Computed values

Crystal & Symmetry & Method & Superconducting temperature by anisotropic Eliashberg theory [K] & measured \\
\hline
tetragonal As$_2$Cu$_2$K & I4/mmm, tetragonal & anisotropic Eliashberg theory in PBEsol & 0.0 & - \\
trigonal Al$_4$Ca$_4$H$_3$Si$_4$ & P3m1, trigonal & anisotropic Eliashberg theory in PBEsol & 0.9 & - \\
tetragonal Be$_2$CoCu & P4/mmm, tetragonal & anisotropic Eliashberg theory in PBEsol & 0.0 & - \\
LiZr$_2$PTe$_2$ & R$\bar{3}$m & anisotropic Eliashberg theory in PBEsol & 0.1 & - \\
Li4GaGe3 & P4/mmm & anisotropic Eliashberg theory in PBEsol & 3.3 & - \\
1T-Te$_2$Zr & - & anisotropic Eliashberg theory in PBEsol & 0.3 & - \\
Ti2InN & P63/mmc & anisotropic Eliashberg theory in PBEsol & 1.3 & superconducting temperature 7.3 K (Cr2AlC type, polycrystal, resistivity) \\
Li2NbAgB4 & P-6m2 & anisotropic Eliashberg theory in PBEsol & 0.0 & - \\
orthorhombic Ba$_2$Bi$_2$Sb & Imm2, orthorhombic & anisotropic Eliashberg theory in PBEsol & 5.2 & - \\
tetragonal Ga$_4$La & I4/mmm, tetragonal & anisotropic Eliashberg theory in PBEsol & 0.6 & - \\
tetragonal CaNPd & P4$_2$/mmc, tetragonal & anisotropic Eliashberg theory in PBEsol & 0.0 & - \\
rhombohedral In$_2$PdTe$_3$ & R$\bar{3}$m, rhombohedral & anisotropic Eliashberg theory in PBEsol & 2.3 & - \\